Simulation summary

Calculations on Cs2SiI6 (space group Fm-3m) with DFT-HSE06 yield a theoretical energy band gap of 0.8 eV. Calculations on LuNiIn2 (space group Cmcm) with DFT-r2SCAN yield an average volume per atom of 20 Å3/atom. Calculations on BaPd4Ge4 (space group I4/m) with DFT-r2SCAN yield a formation energy ΔE_cp relative to the most competing phases of 40 meV per atom and a density of states at the Fermi energy of 0.29 per eV per atom. With DFT-r2SCAN, we obtain for Ba2Zr3O8 (space group C2/m) a density of 5.19 g/cc, a formation energy ΔE_cp relative to the most competing phases of 91 meV per atom and an E_coh per atom of 6.91 eV atom⁻¹.